Calculated properties

TiMoP2 (space group Imm2) was studied in r2SCAN, where its interband contribution to ε2 at 3 eV equals 16 and its interband contribution to ε2 at 5 eV equals 13. LaZr2Pd9 (space group P4/mmm) was studied in r2SCAN, where its interband contribution to ε2 at 3 eV equals 18 and its interband contribution to ε2 at 5 eV equals 9.7. Within r2SCAN, CuAg8 (space group I4/mmm) is found to have an interband contribution to ε2 at 0.5 eV of 15, an interband contribution to ε2 at 0.75 eV of 3.2, an interband contribution to ε2 at 1 eV of 1.2, an interband contribution to ε2 at 1.25 eV of 0.63, an interband contribution to ε2 at 1.5 eV of 0.39 and an interband contribution to ε2 at 2 eV of 0.45. VNi2Pt2 (space group C2/m) was studied in r2SCAN, where its interband contribution to ε2 at 3 eV equals 19 and its interband contribution to ε2 at 5 eV equals 6.3. La2Cu3Zn5 (space group P-4m2) was studied in r2SCAN, where its interband contribution to ε2 at 0.5 eV equals 99, its interband contribution to ε2 at 0.75 eV equals 60, its interband contribution to ε2 at 1 eV equals 47, its interband contribution to ε2 at 1.25 eV equals 34, its interband contribution to ε2 at 1.5 eV equals 22 and its interband contribution to ε2 at 2 eV equals 15. Ca2Au7Ge (space group P-4m2) was studied in r2SCAN, where its interband contribution to ε2 at 3 eV equals 8.6 and its interband contribution to ε2 at 5 eV equals 5.7. SrPt (space group Pnma) was studied in r2SCAN, where its interband contribution to ε2 at 3 eV equals 11 and its interband contribution to ε2 at 5 eV equals 5.3. CrMnFeAs (space group F-43m) was studied in r2SCAN, where its interband contribution to ε2 at 3 eV equals 29 and its interband contribution to ε2 at 5 eV equals 7.5.